DFT results

We ran r2SCAN meta-GGA on monoclinic MgMn2Pd3 [P2/m] and found that its J_s is 0.00 T, its unsigned degree of spin polarisation at E_F is 0.00 % and its E(lowest non-FM order) − E(FM) is -136 meV per magnetic atom.
We ran r2SCAN+U on cubic CaCu3Tc4O12 [Im-3] (remark: the magnetic order is undecided) and found that its J_s is 0.00 T.
We ran r2SCAN+U+rVV10 on triclinic CoMo2F12 [P-1] and found that its J_s is 0.06 T and its E(lowest non-FM order) − E(FM) is -4 meV per magnetic atom.
We ran r2SCAN meta-GGA on orthorhombic Co2Si and found that its J_s is 0.57 T, its unsigned degree of spin polarisation at E_F is 29 % and its E(lowest non-FM order) − E(FM) is 16 meV per magnetic atom.